TiTaAl2 in Pmmm, no. 47 by PET-OMAD-S (machine-learned potential) => G_VRH 68.42 GPa, Young's modulus (Voigt–Reuss–Hill average) 174.2 GPa, Poisson's ratio (Voigt–Reuss–Hill average) 0.273, longitudinal wave velocity of the polycrystalline aggregate 5.471 km s⁻¹, transverse elastic wave velocity in the polycrystal 3.056 km s⁻¹, θ_D^el 401.8 K
MgCdVO4 in Cm, no. 8 by DFT-PBEsol => G_VRH 41.32 GPa, Young's modulus (Voigt–Reuss–Hill average) 111.8 GPa, highest zone-center phonon frequency of the computed cell 717.3 cm⁻¹, highest spin moment of any atom 0.809 Bohr magnetons, Poisson's ratio (Voigt–Reuss–Hill average) 0.352, longitudinal wave velocity of the polycrystalline aggregate 6.074 km s⁻¹